DFT results

crystal & space group & method & E$_{form}$ [eV per atom] & measured \\
\hline
Zr2O3Se & P21/m & DFT-r2SCAN & -3.15 & - \\
Cs2KAg2Cl5 & Immm & DFT-r2SCAN & -1.60 & - \\
K₃MnH₅ & I4/mcm & DFT-r2SCAN & -0.24 & - \\
HfOsBe & P-62m & DFT-r2SCAN & -0.56 & - \\
ZrSeS2 & P21/m & r²SCAN+rVV10 & -1.33 & - \\
Na$_2$Ni$_3$Se$_4$ & No. 70 & r²SCAN+rVV10 & -0.61 & - \\
copper aluminium ditelluride & No. 122 & r²SCAN+rVV10 & -0.40 & - \\
Ca$_2$Cr$_2$Ge$_2$C & No. 139 & r²SCAN+rVV10 & -0.41 & - \\
MgSO$_3$·5H$_2$O & No. 1 & r²SCAN+rVV10 & -1.32 & - \\
Heusler InAg$_{2}$Tb & - & DFT-PBE & -0.38 & - \\
MnFe$_7$C & No. 107 & DFT-r2SCAN & 0.08 & - \\
dirubidium carbonate & No. 63 & DFT-r2SCAN & -1.77 & Rb2CO3 (P21/c): formation enthalpy = -273.22 kcal/mol, or -1.9747 eV/atom (298 K) \\
CaMgNi6C2 & P4/mmm & DFT-PBE & -0.09 & - \\
FeNb2O6 & P1 & r²SCAN+U & -2.64 & - \\
K$_2$IrBrF$_5$ & No. 63 & DFT-r2SCAN & -2.18 & - \\
ordered Sr$_{0.5}$Ca$_{0.5}$NpO$_4$ & No. 12 & DFT-r2SCAN & -3.22 & - \\